ordered Ga0.2Al0.8P (Cmc2_1, orthorhombic), temperature: 300, grain: 20; r²SCAN+rVV10; κL along the highest-κ direction at 300 K (r2SCAN, BTE): 45.08 W/(m K); direction-averaged phonon thermal conductivity of the isotopically pure crystal at 300 K from the Boltzmann transport equation with r2SCAN: 40.17 W/(m K); four-phonon scattering rate of heat-carrying phonons normalized to their total rate at 300 K (Boltzmann equation, r2SCAN functional): 6.0 %; phonon mean free path at which the normalized cumulative κL reaches 0.5 (BTE with r2SCAN, T = 300 K): 490.2 nm; lattice thermal conductivity κa at 300 K from r2SCAN BTE calculations: 33.29 W/(m K); b-axis κl at T = 300 K obtained by solving the BTE with the r²SCAN functional: 40.52 W/(m K)
YAlTeO6 (P312, trigonal), temperature: 300; DFT (r2SCAN); κL along the highest-κ direction at 300 K (r2SCAN, BTE): 13.43 W/(m K); direction-averaged phonon thermal conductivity of the isotopically pure crystal at 300 K from the Boltzmann transport equation with r2SCAN: 12.68 W/(m K); four-phonon scattering rate of heat-carrying phonons normalized to their total rate at 300 K (Boltzmann equation, r2SCAN functional): 2.4 %; phonon mean free path at which the normalized cumulative κL reaches 0.5 (BTE with r2SCAN, T = 300 K): 46.0 nm; lattice thermal conductivity κa at 300 K from r2SCAN BTE calculations: 13.43 W/(m K); b-axis κl at T = 300 K obtained by solving the BTE with the r²SCAN functional: 13.43 W/(m K)
wurtzite GeSi (P63mc), temperature: 300; DFT (r2SCAN); κL along the highest-κ direction at 300 K (r2SCAN, BTE): 118.38 W/(m K); direction-averaged phonon thermal conductivity of the isotopically pure crystal at 300 K from the Boltzmann transport equation with r2SCAN: 159.09 W/(m K); four-phonon scattering rate of heat-carrying phonons normalized to their total rate at 300 K (Boltzmann equation, r2SCAN functional): 11.8 %; phonon mean free path at which the normalized cumulative κL reaches 0.5 (BTE with r2SCAN, T = 300 K): 721.1 nm; lattice thermal conductivity κa at 300 K from r2SCAN BTE calculations: 118.38 W/(m K); b-axis κl at T = 300 K obtained by solving the BTE with the r²SCAN functional: 118.38 W/(m K)
MnGe7O16 (Cmmm, orthorhombic), temperature: 300; DFT (r2SCAN) (remark: without scattering by spins); κL along the highest-κ direction at 300 K (r2SCAN, BTE): 57.43 W/(m K); direction-averaged phonon thermal conductivity of the isotopically pure crystal at 300 K from the Boltzmann transport equation with r2SCAN: 39.16 W/(m K); lattice thermal conductivity κa at 300 K from r2SCAN BTE calculations: 27.31 W/(m K); b-axis κl at T = 300 K obtained by solving the BTE with the r²SCAN functional: 27.91 W/(m K); c-axis lattice thermal conductivity at 300 K from the Boltzmann transport equation with r2SCAN: 57.43 W/(m K)
B2O3 (Pbcn, orthorhombic), temperature: 300; DFT (r2SCAN); κL along the highest-κ direction at 300 K (r2SCAN, BTE): 83.61 W/(m K); direction-averaged phonon thermal conductivity of the isotopically pure crystal at 300 K from the Boltzmann transport equation with r2SCAN: 83.75 W/(m K); four-phonon scattering rate of heat-carrying phonons normalized to their total rate at 300 K (Boltzmann equation, r2SCAN functional): 4.0 %; phonon mean free path at which the normalized cumulative κL reaches 0.5 (BTE with r2SCAN, T = 300 K): 165.3 nm; lattice thermal conductivity κa at 300 K from r2SCAN BTE calculations: 82.85 W/(m K); b-axis κl at T = 300 K obtained by solving the BTE with the r²SCAN functional: 79.19 W/(m K) [observed: B2O3 (amorphous): thermal conductivity = 0.58 W/(m K) (300 K)]
Na2LaAg(BO3)2 (P2_1/c, monoclinic), temperature: 300; DFT (r2SCAN); κL along the highest-κ direction at 300 K (r2SCAN, BTE): 1.11 W/(m K); direction-averaged phonon thermal conductivity of the isotopically pure crystal at 300 K from the Boltzmann transport equation with r2SCAN: 1.02 W/(m K); four-phonon scattering rate of heat-carrying phonons normalized to their total rate at 300 K (Boltzmann equation, r2SCAN functional): 17.4 %; phonon mean free path at which the normalized cumulative κL reaches 0.5 (BTE with r2SCAN, T = 300 K): 9.4 nm; lattice thermal conductivity κa at 300 K from r2SCAN BTE calculations: 1.03 W/(m K); b-axis κl at T = 300 K obtained by solving the BTE with the r²SCAN functional: 1.07 W/(m K)
Be5PoTe4 (I-4m2), temperature: 300; r²SCAN+rVV10; κL along the highest-κ direction at 300 K (r2SCAN, BTE): 48.44 W/(m K); direction-averaged phonon thermal conductivity of the isotopically pure crystal at 300 K from the Boltzmann transport equation with r2SCAN: 60.32 W/(m K); four-phonon scattering rate of heat-carrying phonons normalized to their total rate at 300 K (Boltzmann equation, r2SCAN functional): 9.5 %; phonon mean free path at which the normalized cumulative κL reaches 0.5 (BTE with r2SCAN, T = 300 K): 136.3 nm; lattice thermal conductivity κa at 300 K from r2SCAN BTE calculations: 48.44 W/(m K); b-axis κl at T = 300 K obtained by solving the BTE with the r²SCAN functional: 48.44 W/(m K)
RbSn3Sb3 (Pnma, orthorhombic), temperature: 300; DFT (r2SCAN); κL along the highest-κ direction at 300 K (r2SCAN, BTE): 1.71 W/(m K); direction-averaged phonon thermal conductivity of the isotopically pure crystal at 300 K from the Boltzmann transport equation with r2SCAN: 0.80 W/(m K); four-phonon scattering rate of heat-carrying phonons normalized to their total rate at 300 K (Boltzmann equation, r2SCAN functional): 16.9 %; phonon mean free path at which the normalized cumulative κL reaches 0.5 (BTE with r2SCAN, T = 300 K): 11.8 nm; lattice thermal conductivity κa at 300 K from r2SCAN BTE calculations: 0.44 W/(m K); b-axis κl at T = 300 K obtained by solving the BTE with the r²SCAN functional: 1.71 W/(m K)
CuAlTeS (Cc, monoclinic); DFT (r2SCAN); κL along the highest-κ direction at 300 K (r2SCAN, BTE): 7.94 W/(m K)
K3V5O14 (P31m, trigonal); r²SCAN+rVV10; κL along the highest-κ direction at 300 K (r2SCAN, BTE): 1.46 W/(m K)
NaMgBi (P4/nmm, tetragonal), temperature: 300; r²SCAN+rVV10; κL along the highest-κ direction at 300 K (r2SCAN, BTE): 2.91 W/(m K); direction-averaged phonon thermal conductivity of the isotopically pure crystal at 300 K from the Boltzmann transport equation with r2SCAN: 2.58 W/(m K); four-phonon scattering rate of heat-carrying phonons normalized to their total rate at 300 K (Boltzmann equation, r2SCAN functional): 12.8 %; phonon mean free path at which the normalized cumulative κL reaches 0.5 (BTE with r2SCAN, T = 300 K): 44.5 nm; lattice thermal conductivity κa at 300 K from r2SCAN BTE calculations: 2.91 W/(m K); b-axis κl at T = 300 K obtained by solving the BTE with the r²SCAN functional: 2.91 W/(m K)
Be2SiO4 (I-42d), temperature: 300; DFT (r2SCAN); κL along the highest-κ direction at 300 K (r2SCAN, BTE): 86.24 W/(m K); direction-averaged phonon thermal conductivity of the isotopically pure crystal at 300 K from the Boltzmann transport equation with r2SCAN: 86.79 W/(m K); four-phonon scattering rate of heat-carrying phonons normalized to their total rate at 300 K (Boltzmann equation, r2SCAN functional): 2.0 %; phonon mean free path at which the normalized cumulative κL reaches 0.5 (BTE with r2SCAN, T = 300 K): 124.5 nm; lattice thermal conductivity κa at 300 K from r2SCAN BTE calculations: 86.24 W/(m K); b-axis κl at T = 300 K obtained by solving the BTE with the r²SCAN functional: 86.24 W/(m K)
sphalerite (ZnS), temperature: 300; DFT (r2SCAN); κL along the highest-κ direction at 300 K (r2SCAN, BTE): 35.91 W/(m K); direction-averaged phonon thermal conductivity of the isotopically pure crystal at 300 K from the Boltzmann transport equation with r2SCAN: 40.37 W/(m K); four-phonon scattering rate of heat-carrying phonons normalized to their total rate at 300 K (Boltzmann equation, r2SCAN functional): 18.7 %; phonon mean free path at which the normalized cumulative κL reaches 0.5 (BTE with r2SCAN, T = 300 K): 288.2 nm; lattice thermal conductivity κa at 300 K from r2SCAN BTE calculations: 35.91 W/(m K); b-axis κl at T = 300 K obtained by solving the BTE with the r²SCAN functional: 35.91 W/(m K) [observed: thermal conductivity = 27 W/(m K) (cubic, 300 K)]
LaNiAsO6 (P6322), temperature: 300; DFT (r2SCAN); κL along the highest-κ direction at 300 K (r2SCAN, BTE): 15.41 W/(m K); direction-averaged phonon thermal conductivity of the isotopically pure crystal at 300 K from the Boltzmann transport equation with r2SCAN: 14.35 W/(m K); four-phonon scattering rate of heat-carrying phonons normalized to their total rate at 300 K (Boltzmann equation, r2SCAN functional): 2.9 %; phonon mean free path at which the normalized cumulative κL reaches 0.5 (BTE with r2SCAN, T = 300 K): 43.5 nm; lattice thermal conductivity κa at 300 K from r2SCAN BTE calculations: 15.41 W/(m K); b-axis κl at T = 300 K obtained by solving the BTE with the r²SCAN functional: 15.41 W/(m K)
3R-CuAlO2, temperature: 300; DFT (r2SCAN); κL along the highest-κ direction at 300 K (r2SCAN, BTE): 75.89 W/(m K); direction-averaged phonon thermal conductivity of the isotopically pure crystal at 300 K from the Boltzmann transport equation with r2SCAN: 63.84 W/(m K); four-phonon scattering rate of heat-carrying phonons normalized to their total rate at 300 K (Boltzmann equation, r2SCAN functional): 8.9 %; phonon mean free path at which the normalized cumulative κL reaches 0.5 (BTE with r2SCAN, T = 300 K): 83.6 nm; lattice thermal conductivity κa at 300 K from r2SCAN BTE calculations: 56.45 W/(m K); b-axis κl at T = 300 K obtained by solving the BTE with the r²SCAN functional: 56.45 W/(m K) [observed: thermal conductivity = 3.5 W/(m K) (delafossite, 298 K)]
Cs4KGeAs3 (Pnma, orthorhombic), temperature: 300; DFT (r2SCAN); κL along the highest-κ direction at 300 K (r2SCAN, BTE): 0.28 W/(m K); direction-averaged phonon thermal conductivity of the isotopically pure crystal at 300 K from the Boltzmann transport equation with r2SCAN: 0.26 W/(m K); four-phonon scattering rate of heat-carrying phonons normalized to their total rate at 300 K (Boltzmann equation, r2SCAN functional): 16.7 %; phonon mean free path at which the normalized cumulative κL reaches 0.5 (BTE with r2SCAN, T = 300 K): 6.9 nm; lattice thermal conductivity κa at 300 K from r2SCAN BTE calculations: 0.28 W/(m K); b-axis κl at T = 300 K obtained by solving the BTE with the r²SCAN functional: 0.28 W/(m K)